{"formula": "YCoIn5", "sg": "P4/mmm", "case": "+2.4% uniaxial strain along [001]", "xc": "r2SCAN meta-GGA", "reflectance at 589 nm [%]": 65.10, "refractive index at 589 nm": 3.908, "extinction coefficient at 589 nm": 4.550, "refractive index at 193 nm": 0.797, "extinction coefficient at 193 nm": 2.264}
{"formula": "CS2", "sg": "Pbcn", "xc": "PBEsol+D3", "hole mass (harmonic mean over directions) [m_e]": 1.542}